Simulation summary

r2SCAN+rVV10 predicts that the reaction SiH2Cl2(g) → SiH2Cl* + Cl* (dissociative adsorption; SiH2Cl goes to the Si rest atom and Cl to the Si adatom) at an adatom and the nearest rest atom (bare Si and bare Si) on clean adatom-covered Si(111)-(2×2) surface (1.54 nm² surface cell) has a formed Si-Si bond length in the final state (FS) of 2.35 Å and a length of the newly formed Cl-Si bond in the product of 2.07 Å.
r2SCAN+rVV10 predicts that the reaction SiH3CH3(g) → SiH2CH3* + H* (dissociative adsorption) at the two atoms of one dimer (bare Si and bare Si) on bare Si(001)-2×1 surface with one As atom occupying the closest equivalent top-layer position that has no bond to the site (2.36 nm² surface cell) has a formed Si-Si bond length in the final state (FS) of 2.34 Å and a length of the newly formed H-Si bond in the product of 1.49 Å.
r2SCAN+rVV10 gives the reaction Si2H6(g) → SiH3* + SiH3* (dissociative adsorption; SiH3 goes to the Si atom and SiH3 to the Ge atom) at two neighbouring rebonded atoms at a step's foot (bare Si and bare Ge) on Si(001)-(2×1) with SB steps having rebonded edges and H passivation away from the reaction site (4.73 nm² surface cell) a formed Si-Si bond length in the final state (FS) of 2.34 Å and a length of the newly formed Si-Ge bond in the product of 2.38 Å.
r2SCAN+rVV10 predicts that the reaction Si-H* + SiMe3(NMe2) → Si-SiMe3* + HNMe2 (SiMe3(NMe2) = (dimethylamino)trimethylsilane) on 4H-SiC(0001):H (one Si–H bond per topmost Si) (0.98 nm² supercell) (remark: on the hexagonally stacked one of this polytype's two terraces) has a length of the new Si-Si bond in the product of 2.49 Å.